Computed values

We ran HSE06 on the (010) surface plane of orthorhombic TiMo (Pmmn) (6.7 Å thick film) and found that its mean density of states in a window of roughly ±0.2 eV centred on EF is 0.829 states/eV per atom. When substitutional Ru on the Ta site (site 2 of 2) in triclinic Bi4Ta2O11 (P-1) (site fraction 1/4) is calculated with r2SCAN, the net spin magnetic moment per cell is 3 Bohr magnetons.